DFT results

r²SCAN predicts that SnAg₂MgS₄ (space group P4̄2m) has a volume of 23.9 Å³/atom. GGA-PBEsol gives Ag₂Mn (space group P4/nmm) (with the lattice vectors of TiAg₂) a mean distance to the nearest neighbour of 2.778 Å and a mean distance from the Mn site to its 12 nearest neighbours of 2.781 Å.